When gaseous YOBr (name: bromooxoyttrium) is calculated with PBE0-D3(BJ)//ωB97X-D3(BJ) (remark: not checked against measurements), the vertical ionisation energy (VIE) is 9.06 eV, the adiabatic ionisation potential (AIP) is 8.78 eV, the vertical electron affinity (VEA) is 1.35 eV, the adiabatic electron affinity E$_{ea}$ is 1.43 eV and the negative-ion vertical detachment energy is 1.49 eV.
We ran rev-vdW-DF2 on CH$_{3}$NC(CH$_{3}$)NCH$_{2}$/CoSi(100) with mixed Co/Si termination (remark: this method missed its lab check) and found that its adsorbate binding energy (negative = attractive) is -3.12 eV and its ΔE$_{f}$ (vs. CH$_{4}$(g), NH$_{3}$(g), H$_{2}$(g)) is 3.02 eV.